DFT results

## MgO [Fm-3m], Na on Mg's site next to Na on Mg's site, charge 0, spin 1, about D2h symmetry, nucleus: Mg with 6 O at 2.07 to 2.19 Å, 2.19 Å from the atom with the most spin, mean of 4 alike
HSE06 results
remark: HSE06, which gave the structure, may spread the hole too far; the isotropic part lacks core polarization
²⁵Mg Fermi contact term a<sub>iso</sub>: 0.96 MHz
axial component b of the ²⁵Mg hyperfine tensor (A<sub>∥</sub> = A<sub>iso</sub> + 2b): -0.10 MHz